Calculated properties

Crystal & Symmetry & Case & Functional & Remark & Substitution energy E_sub [eV] \\
\hline
CaMgScIn & F-43m & substitutional Hf on the Sc site, site fraction 1/8 & PET-OMat-S (machine-learned potential) & - & 1.07 \\
Mg2ScSn & P4/mmm & substitutional Sb on the Sn site, site fraction 1/8 & r²SCAN & - & -0.12 \\
Al8C3N4 & R-3m & substitutional H on the C site (4-fold site), site fraction 1/9 & r2SCAN+D3(BJ) & - & 1.37 \\
LaAlGe & P63/mmc & substitutional Zr on the La site (site 1 of 2), site fraction 1/12 & MACE-MPA-0 (machine-learned potential) & - & 1.43 \\
Co2AlSi2 & P-3m1 & substitutional Cr on the Al site, site fraction 1/6 & r²SCAN & - & 1.65 \\
BaP3 & C2/m & substitutional Sb on the P site (3-fold site), site fraction 1/24 & MACE-MPA-0 (machine-learned potential) & - & 0.70 \\
Pd2AuBi & Fm-3m & substitutional Si on the Bi site, site fraction 1/8 & vdW-DF3-opt1 & doubtful: it includes the strain energy of another functional's geometry & -0.58 \\
γ-CuMoO4 & - & substitutional N on the O site (site 6 of 12), site fraction 1/24 & r2SCAN+rVV10 & doubtful: it includes the strain energy of another functional's geometry & 4.21 \\
2H-ScCuO2 & P63/mmc & substitutional Y on the Sc site, site fraction 1/8 & SOGGA & - & 0.27 \\
SrCa3Hf4O12 & Pm & substitutional Sb on the Ca site (site 2 of 3), site fraction 1/6 & r²SCAN & - & 6.60 \\
Pt2BiSe3 & R-3m & Sn substituting for Bi, 1 in 4 & LDA & doubtful: it includes the strain energy of another functional's geometry & -0.26 \\
Sc8C3NS3 & R-3m & substitutional Hf on the Sc site (6-fold site), site fraction 1/16 & r2SCAN+SOC & doubtful: it includes the strain energy of another functional's geometry & 0.05 \\
MgZr12Al3 & P4/mmm & substitutional Sn on the Al site (site 1 of 2), site fraction 1/6 & HSE & doubtful: it includes the strain energy of another functional's geometry & -0.35 \\
Li2SrAg2P2 & R-3m & substitutional S on the P site, site fraction 1/8 & r²SCAN & - & -0.44 \\
ScGaMgO4 & R3m & Ag substituting for Mg, 1 in 4 & r²SCAN & - & 6.90 \\
Pb3Sn3SSe5 & P3m1 & In substituting for Sn (site 2 of 3), 1 in 12 & HSE & doubtful: it includes the strain energy of another functional's geometry & 0.21 \\
TiHf4NbC6 & P3m1 & substitutional W on the Hf site (site 1 of 4), site fraction 1/16 & LDA & doubtful: it includes the strain energy of another functional's geometry & 1.54 \\
Ca2IrPd3Sn4 & P-4m2 & substitutional In on the Sn site (site 1 of 3), site fraction 1/16 & GGA-PBEsol & - & 0.08 \\
CrB-type ScSi & - & substitutional Ir on the Si site, site fraction 1/14 & r2SCAN+D3(BJ)-ATM & - & 0.15 \\
ordered W0.125Mo0.875 & R-3m & substitutional Nb on the Mo site (site 1 of 3), site fraction 1/28 & HSE & doubtful: it includes the strain energy of another functional's geometry & -0.43 \\
Sr2TaN3 & C2/c & substitutional Se on the N site (site 1 of 4), site fraction 1/12 & SCAN & doubtful: it includes the strain energy of another functional's geometry & 1.91 \\
MgCdHgTe3 & Cm & Cu substituting for Hg, 1 in 6 & LDA & doubtful: it includes the strain energy of another functional's geometry & 0.73 \\
BaCaNi4Ge2 & P-6m2 & substitutional Mn on the Ni site (6-fold site), site fraction 1/16 & PET-OMat-S (machine-learned potential) & - & 0.73 \\
stannite Cu2ZnGeS4 & I-42m & V substituting for Ge, 1 in 4 & HSE & doubtful: it includes the strain energy of another functional's geometry & -1.38 \\
Cd2MnHgTe4 & Pmm2 & substitutional Bi on the Mn site, site fraction 1/4 & HSE & doubtful: it includes the strain energy of another functional's geometry & 2.75 \\
Ir3Ga2Al & P4/mmm & In substituting for Ga, 1 in 8 & GGA-PBEsol & - & 1.10 \\
NbW7 & P4/mmm & substitutional Ti on the W site (site 4 of 4), site fraction 1/28 & HSE & - & -0.22 \\
CaAg6Al6 & C2/m & substitutional Cd on the Ag site (site 3 of 3), site fraction 1/12 & r2SCAN+D3(BJ)-ATM & doubtful: it includes the strain energy of another functional's geometry & 0.51 \\
PtBr2I2 & C2/m & substitutional Se on the Br site, site fraction 1/10 & PET-OMat-S+D3(BJ) (machine-learned potential) & - & 1.56 \\
Sc3Rh2In3 & P-62m & substitutional Zn on the In site, site fraction 1/9 & r2SCAN+SOC & doubtful: it includes the strain energy of another functional's geometry & 0.47 \\
NbWS4 & R3m & substitutional As on the S site (site 3 of 8), site fraction 1/24 & rev-vdW-DF2 & doubtful: it includes the strain energy of another functional's geometry & 2.37 \\
B6C & R-3m & substitutional Ga on the B site (next to 1 C), site fraction 1/48 & LDA & doubtful: it includes the strain energy of another functional's geometry & 3.53 \\